Computed values

ordered FeGa0.25Al0.75 [Pmmm] by DFT (r2SCAN) -> shear modulus 81.1 GPa, elastic modulus (E) 204 GPa, Poisson's ratio ν 0.26, density 6.08 g/cc, bulk modulus B 141 GPa, A^U 1.9
anti-ThCr2Si2-type Er2BiO2 by DFT (r2SCAN) -> shear modulus 38.2 GPa, elastic modulus (E) 99.0 GPa, Poisson's ratio ν 0.30, density 9.82 g/cc, bulk modulus B 79.0 GPa, A^U 1.1